{"formula": "ordered Zn0.75Cd0.25S", "sg": "Pm", "xc": "HSE06", "energy of mixing from CdS and ZnS in the R3m structure [meV/atom]": 17.58}